DFT results

- α-cristobalite SiO2(101) at a hydroxyl coverage of 4.9 nm⁻² (one OH per silanol Si), reaction O-Mg(C5H5)* + N2H4 → O-Mg(NHNH2)* + CpH (co-reactant's ligand exchange; following O-H* + MgCp2 → O-Mg(C5H5)* + CpH; the grafted Mg is bonded to one O and one OH of the surface), calculated in a cell of 1.63 square nanometers: rev-vdW-DF2//r²SCAN+rVV10 (remark: not checked against measurements; other bonds change too) E_rxn (non-interacting reactants to non-interacting products) 0.09 eV, reaction energy from isolated reactants to adsorbed products (before desorption) -0.60 eV, energy of desorption of the volatile reaction product 0.69 eV
- perovskite CaTiO3 with 1 Mg for Ti and 1 W for Ti in 8 formula units, lowest arrangement found, stress-free, space group P1, pseudocubic axes a ≤ b ≤ c: r²SCAN+rVV10 (remark: not checked against measurements; includes local shifts around the defects) polar displacement parallel to a averaged over titanium sites 0.023 Å, mean Ti polar displacement along the b axis 0.001 Å, average polar displacement of Ti along c 0.031 Å
- clean (0001) surface of ruthenium, band of the Ru-O stretch of O bonded to Mo and Ru (mixed with the Mo-Cl stretch of Cl bonded to Mo; the higher in wavenumber of 2 such; one mode per cell) at the reacting site before the step MoO2Cl* → MoO2* + Cl* (earlier: MoO2Cl2 dissociates at its bond to Cl), cell covering 1.0 square nanometres: DFT (PBEsol) (remark: such values missed their lab check in r2SCAN+rVV10) wave number (harmonic) 439 cm^-1
- Ge (germanium), substitutional Hg impurity, at the measured lattice, charge 0, spin 1, about C3v symmetry, nucleus: Ge with 4 Ge at 2.43 to 2.46 Å, 3.99 Å from the atom with the most spin, mean of 3 alike: HSE06 hybrid DFT (remark: the ground state is unsure; probably depends on the cell's size; sensitive to the k-mesh) N↑ − N↓ in the atom's Voronoi cell 0.016 electrons, net s-electron spin within the atom's projector augmented-wave sphere 0.001 electrons, p-orbital spin population in the atom's PAW sphere 0.011 electrons